First-principles data

MgAg2SiSe4 (space group I-4) by EV93 -> directionally averaged hole effective mass (harmonic mean) 1.096 mₑ
Zn<sub>4</sub>CdMgO<sub>6</sub> (space group P3m1) by r2SCAN+D3(BJ) -> directionally averaged hole effective mass (harmonic mean) 0.866 mₑ